## Cu<sub>3</sub>Au<sub>3</sub>Ta<sub>2</sub>Se<sub>8</sub> in R3m, #160, temperature: 600, bands: hse06, carriers: holes, doping: 19
AMSET without the carriers' screening of phonons (r²SCAN's bands fitted to HSE06's, with spin-orbit coupling) results
Seebeck coefficient with 10¹⁹ holes per cm³ at 600 K by AMSET: 484 μV/K
peak power factor with holes at 600 K by AMSET: 29.3 μW/(cm K²)
peak power factor with holes at 600 K by AMSET along the best axis: 32.1 μW/(cm K²)
ratio of the best axis's peak power factor with holes at 600 K by AMSET to the worst axis's at that doping: 1.4
peak figure of merit with holes at 600 K for an assumed lattice: 1.09